Computed values

Calculations on InGa4As4P (Imm2) with DFT-PBEsol yield a harmonic average of the effective mass of holes over crystal directions of 0.070 m0, a Hill-averaged shear modulus GH of 39.97 GPa, a Young's modulus (Voigt–Reuss–Hill average) of 100.4 GPa, an isotropic Poisson ratio (VRH) of 0.256 and a Vickers hardness (empirical model) of 6.036 GPa.
With DFT (r2SCAN), we obtain for Cs2SnTeO6 (R3) (remark: doubtful) a harmonic average of the effective mass of holes over crystal directions of 6.863 m0.
With DFT-PBEsol, we obtain for NaB2NbO6 (R-3) (remark: doubtful) a harmonic average of the effective mass of holes over crystal directions of 1.905 m0.
Calculations on AgAsO3 (C2/m) with DFT-PBEsol (remark: doubtful: the gap is so narrow that the bands may be inverted) yield a harmonic average of the effective mass of holes over crystal directions of 0.530 m0.